formula, space group, system, functional, remark, result, experiment
B35 CoSn, -, -, r2SCAN, -, magnetization M 0.00 Bohr magnetons per atom, -
B2 O7 Si2, Cm, -, HSE06, -, formation energy per atom -2.71 eV atom⁻¹, -
Cu2 Mo1 O4, R-3, temperature: 300, "Boltzmann equation in PET-MAD, on a structure that the potential relaxed and DFT didn't", -, mean ratio of phonon linewidth to phonon frequency at room temperature from the Boltzmann equation with MLIP force constants 23.40 %, -
Ge1 La1 O6 Sb1, P312, -, r2SCAN, -, shear modulus 64 GPa; elastic modulus (E) 169 GPa, -
In1 K3 Nd4 Te8, R-3m, temperature: 500, Boltzmann equation in r2SCAN+rVV10, -, "mean κ_lat at T = 500 K obtained by solving the phonon Boltzmann equation with r2SCAN force constants 0.81 W/(m K); worst-direction phonon thermal conductivity kph at 500 K (Boltzmann transport, r2SCAN) 0.63 W/(m K); κL,max/κL,min at 500 K (r2SCAN, BTE) 1.41; mean phonon Γ/ω at 500 K (r2SCAN BTE) 5.48 %", -
Si3P4, C2/m, -, HSE06, -, calculated direct gap Eg^dir 1.36 eV, -
wurtzite ZnO, P63mc, -, r2SCAN, -, formation energy per atom -1.64 eV atom⁻¹, "formation enthalpy -348.3 kJ/mol (zincite, 298 K)"
Mg1 O6 Pt1 Te1(01-11), P321, -, r2SCAN, may be polar, surface energy σ 1.49 J m-2, -
MgTe, P-6m2, -, "Boltzmann transport in two models of scattering (r2SCAN's bands fitted to HSE06's, with spin-orbit coupling)", -, two-signed Seebeck coefficient at 600 K 0.0 μV/K, -
germanium diarsenide, Pnma, -, r2SCAN+rVV10, -, calculated density 5.17 g/cm^3; E_hull (compound itself excluded from the hull) 104 meV atom⁻¹; energy of cohesion 3.35 eV atom⁻¹, -
K2TaSbO6, Fm-3m, temperature: 300, Boltzmann equation in the hybrid HSE06, -, "mean phonon thermal conductivity at room temperature from Boltzmann transport with the HSE06 hybrid functional 18.68 W/(m K); HSE06-BTE phonon thermal conductivity at room temperature, minimised over all directions 18.68 W/(m K); κL,max/κL,min at room temperature (HSE06, BTE) 1.00; average phonon broadening relative to mode frequency at room temperature from the BTE with the HSE06 hybrid functional 0.89 %; proportion of lattice thermal conductivity due to interband phonon tunnelling at room temperature (Boltzmann transport, HSE06) 2.49 %", -
Pd3 Zn1(103), P4/mmm, -, LDA, -, surface energy σ 1.95 J m-2, -